1. amorphous HfO2 with 6.7 OH per nm², dicarbonyl(cyclopentadienyl)(ethyl)ruthenium adsorbed, 1.19 nm² cell: ωB97M-V//r²SCAN+rVV10 (remark: not checked against measurements; one patch of a glass that a learned potential made) molecular adsorption energy (negative if bound) -1.10 eV
2. trimethyl(pyrrolidino)silane adsorbed on β-Si3N4(0001) with 6.0 NH2 and 6.0 NH per nm², coverage 0.67 per nm², intact: RPBE-D3//r²SCAN+rVV10 (remark: not checked against measurements) adsorbate binding energy Eb (more negative = stronger binding) -0.70 eV
3. Mo5Si3 (molybdenum silicide) (space group I4/mcm), (100) surface plane, outer planes as cut: Si2/Mo2/Mo2Si2/Mo2 at depths of 0.0/0.9/1.6/2.4 Å, axes: 9.7 × 9.7 × 4.9 Å: optB88-vdW//rev-vdW-DF2 (remark: not checked against measurements) E_vac − EF 5.1 eV
4. polar orthorhombic (Pca21) ZrO2 with Ce on 6.25% of the cation sites, 0% biaxially strained (001) film, disorder represented by a single Zr30Ce2O64 SQS, concerted polarization flip via Pbcm as the oxygens pass between cations from one side of their plane to the other: HSE06 on r²SCAN+rVV10 geometries theoretical VBM–CBM gap (at the transition state) 4.0 eV